Computed values

CoMgY2 in P4/mmm; r2SCAN meta-GGA; states at the Fermi level per eV per atom of its element (Y 4d): 0.43; states at the Fermi level per eV per atom of its element (Co 3d): 0.080
CoIr8 in I4/mmm; r2SCAN meta-GGA; states at the Fermi level per eV per atom of its element (Co 3d): 0.82; states at the Fermi level per eV per atom of its element (Ir 5d): 0.89
Ru3Pt in P-6m2; r2SCAN meta-GGA; states at the Fermi level per eV per atom of its element (Ru 4d): 0.67; states at the Fermi level per eV per atom of its element (Pt 5d): 0.82
As2BaCu4 in Cmmm; r2SCAN meta-GGA; states at the Fermi level per eV per atom of its element (Ba 5d): 0.31; states at the Fermi level per eV per atom of its element (Cu 3d): 0.19; states at the Fermi level per eV per atom of its element (As 4s): 0.015; states at the Fermi level per eV per atom of its element (As 4p): 0.61